DFT results

Calculations on AlRhO$_3$ in R3c with DFT (r2SCAN) yield a density of 6.18 g/cm³, an energy above competing phases of 45 meV/atom and a cohesive energy of 5.59 eV/atom. Calculations on BaSr4Ti8Sn3O24 in Pmm2 with DFT (r2SCAN) yield a density of 5.05 g/cm³ and a cohesive energy of 6.19 eV/atom.